According to r²SCAN ΔSCF on HSE06 geometries, an O atom (bonded to 3 Al at 1.75 to 2.05 Å; 2.9 Å from the defect's centre; 5.1 Å into the amorphous Al2O3 from the interface at the Ga face (0001) of GaN) at an O vacancy (charge 0; 3.6 Å into the amorphous Al2O3 from the interface at the Ga face (0001) of GaN) in a stack of GaN(0001) with an overlayer of Al2O3 (remark: atoms' shifts narrowly missed their lab check; one small model of the interface; the glass has partly ordered) has a core-level O 1s binding-energy shift (relative to the mean line inside the amorphous Al2O3 without the defect) of -0.82 eV. According to scalar-relativistic r²SCAN, an isolated pair of neutral Ge and Ir atoms (lowest electronic state found, classical scattering by the repulsive part of the potential, Ge striking Ir at rest, by laboratory energy) (remark: not checked against measurements) has a nuclear stopping cross section (at 138 eV) of 251 eV Å², a nuclear stopping cross section (at 413 eV) of 495 eV Å², a nuclear stopping cross section (at 1378 eV) of 937 eV Å² and a nuclear stopping cross section (at 4134 eV) of 1580 eV Å². According to rev-vdW-DF2//r²SCAN+rVV10, the etch step *AlCl + *Cl → AlCl2(g) (the Al is an adatom, and takes Cl from the terrace) on Al(111) bearing 3.6 terrace Cl per nm² (1.10 nm² slab cell) (remark: not checked against measurements; another form of the site takes a further ligand with no barrier; other bonds change too) has a reaction energy (to the adsorbed products, before desorption) of -0.52 eV. According to HISS, low-density amorphous InGaZnO4 (4.75 g/cm³) with one O atom replaced by N (O site with Zn–O = 2.06 Å and In–O = 2.07, 2.09 Å before defect formation, EF = E_CBM, chemical potentials from ½N2 and ½O2) (remark: a learned potential made the glass; not checked against measurements, and a related check on crystals missed; a single hole may be bound too weakly; one site in one model) has a formation energy (charge 0) of 4.25 eV. At the HSE06-D3(BJ)//r²SCAN+rVV10 level, a neutral P atom on Si's site in clean Si(001)-(2×1) surface with Ge as the topmost atomic layer (in-plane supercell area 2.36 nm²) (remark: r2SCAN+rVV10 missed its lab check; its electronic state is in doubt; may include the trapping of the dopant's carrier) shows a segregation energy from the ninth atomic layer to the second atomic layer (negative if favourable) of -0.61 eV, a segregation energy from the ninth atomic layer to the third atomic layer (between the dimer rows) (negative if favourable) of -0.10 eV, a segregation energy from the ninth atomic layer to the third atomic layer (under a dimer row) (negative if favourable) of -0.47 eV, a segregation energy from the ninth atomic layer to the fourth atomic layer (between the dimer rows) (negative if favourable) of -0.12 eV, a segregation energy from the ninth atomic layer to the fourth atomic layer (under a dimer row) (negative if favourable) of -0.47 eV and a segregation energy from the ninth atomic layer to the sixth atomic layer (negative if favourable) of -0.14 eV. At the transition-state theory on HSE06-D3(BJ)//r²SCAN+rVV10 level, the reaction O-H* + MoO2Cl2 → O-MoO2Cl* + HCl (first ligand exchange) on hydroxylated wurtzite ZnO(0001), with 5.6 bridging OH per nm² (1.08 nm² cell) (remark: r2SCAN+rVV10 missed its lab check on barriers; a higher saddle may lie on the way; a more strongly bound state lies off this path; other bonds change too; the polar slab has an unscreened field; the products lie above the transition state) shows a log10 of the rate constant of crossing the barrier in s⁻¹ (from the adsorbed state, 100 °C) of -5.9, a log10 of the rate constant of crossing the barrier in s⁻¹ (from the adsorbed state, 200 °C) of -1.8, a log10 of the rate constant of crossing the barrier in s⁻¹ (from the adsorbed state, 300 °C) of 0.9 and a log10 of the rate constant of crossing the barrier in s⁻¹ (from the adsorbed state, 400 °C) of 2.8. According to r²SCAN, an O atom (bonded to 2 In and 2 Zn; 3.59 Å from the defect) at interstitial H (charge +1; as a hydroxyl; nearest metals Zn at 2.3 Å, Zn at 2.6 Å, In at 2.6 Å, In at 2.6 Å and Ga at 2.8 Å) in amorphous In-Ga-Zn-O (In:Ga:Zn = 5:1:3) (remark: not checked against measurements; a learned potential made the glass; without the cell's charged background, about 0.2 eV higher per unit of positive charge; with the core hole its sign may differ) has an initial-state O 1s binding-energy shift (relative to its element's mean in the defect-free film) of 0.20 eV and an initial-state O 1s binding-energy shift (relative to the same atom without the defect) of 0.05 eV. At the r²SCAN+rVV10 level, the reaction O-H* + Ru(EtCp)(NC4H4) → O-Ru(EtCp)* + pyrrole (Ru(EtCp)(NC4H4) = (ethylcyclopentadienyl)(pyrrolyl)ruthenium) on Cu2O(100) with 5.6 bridging OH per nm² (a model of copper's native oxide) (1.43 nm² cell) (remark: not checked against measurements) shows a reaction energy (from the separated reactants to the adsorbed products) of -0.19 eV, a reaction energy (from the separated reactants to the separated products) of 0.14 eV and a desorption energy of the gaseous product of 0.33 eV. At the HSE06 on r²SCAN+rVV10 geometries level, Si-doped antipolar orthorhombic Pbca HfO2 with 6.25% of the cation sites occupied by Si (-1% biaxial strain relative to the polar phase's (001) plane, lowest-energy orientation for this phase, one Hf30Si2O64 SQS cell) (remark: not checked against measurements) shows a highest filled level relative to the polar Pca21 film's (aligned at the anions) of 0.12 eV and a lowest empty level relative to the polar Pca21 film's (aligned at the anions) of -0.41 eV. According to LAK on r²SCAN geometries, an O atom (bonded to 2 Ga and 1 Zn at 1.80 to 1.96 Å) in amorphous In-Ga-Zn oxide (In:Ga:Zn = 1:1:2) (defect-free, quenched sample 5) (remark: such values missed their lab check; a learned potential made the glass) has a quadrupole coupling C_Q of ¹⁷O of 5.53 MHz. According to ωB97M(2) with measured sublimation enthalpies and rev-vdW-DF2's formation energy of the solid, the reaction 3 RhF6(g) + 17/4 Si2H6(g) → Rh3Si4(s) + 9/2 SiF4(g) + 51/4 H2(g) (remark: the same calculation in ωB97M-V missed its lab check) has a reaction enthalpy at 298 K of -59.70 eV. At the HSE06 level, an O vacancy with added Se near the interface of amorphous Al2O3 on amorphous InGaZnO4 (0.6 Å into the amorphous Al2O3 from interface 1) (remark: one site in one model; shallow levels aren't counted; the passivant doesn't stay bonded at the defect; includes a wider rearrangement of the stack; its depth differs with its charge) shows a stable charge with the Fermi level at the VBM of amorphous InGaZnO4 of 4 e and a stable charge with the Fermi level at the CBM of amorphous InGaZnO4 of 0.00 e. According to PBE0-D3(BJ)/SMD//B3LYP-D4, the aqueous cleavage of the Zr-N bond of ZrF3-NHZr(OH)3 (a cluster model of the oxidised surface of a nitride of Zr) by acid hydrolysis with H3O⁺ (3 further explicit waters, etchant at 1 mol/L, hydrolysis) (remark: this method missed its lab check; the metal has fewer neighbors than in many solids, so may react far more easily than its film; the metal may hold too few waters; ωB97M-V's barriers on metals are below measured ones; forms with a further bridge, which can be much lower, were left out) has a Gibbs energy barrier at 25 °C (largest rise from the reactants or any minimum reached first) of 60.7 kJ/mol and a log10 of the Eyring rate per bond in s⁻¹ (25 °C, 1 mol/L of etchant) of 2.2. According to r²SCAN+rVV10, NH3 adsorbed on Si0.5Ge0.5(100)-(2×1), with one H on each dimer atom (coverage 0.82 per nm², intact) (remark: one random arrangement of the alloy) has a deformation energy of the surface of 0.01 eV, a deformation energy of the adsorbate of 0.00 eV, an interaction energy of the deformed adsorbate and surface of -0.28 eV, a nonlocal dispersion term of the adsorption energy of -0.12 eV, a zero-point energy change on adsorption of 0.04 eV and a highest harmonic wavenumber of the adsorbate of 3581 cm-1. According to r²SCAN, a free-standing (0001) slab, 1.07 nm thick, of Ru (elemental ruthenium) [P6_3/mmc, hexagonal] (thickness: 5 atomic layers, top-side adsorbate: ordered Cl at 7.9 atoms/nm², temperature: 300 K, transport direction: [11-20]) (remark: not checked against measurements; the adsorbed atoms are so close that they probably repel and overlap) has a ballistic conductance per width (Fermi level shifted by -0.2 eV) of 17.4 G₀/nm, a ballistic conductance per width (Fermi level shifted by -0.1 eV) of 18.1 G₀/nm, a ballistic conductance per width (Fermi level shifted by +0.1 eV) of 19.0 G₀/nm and a ballistic conductance per width (Fermi level shifted by +0.2 eV) of 19.5 G₀/nm. At the GGA-PBEsol level, the Σ19 (116)[1-10] symmetric tilt grain boundary in diamond-cubic Si (remark: not checked against measurements; a lower structure may exist; may depend on the cell's size) shows a work of separation of 2.19 J/m².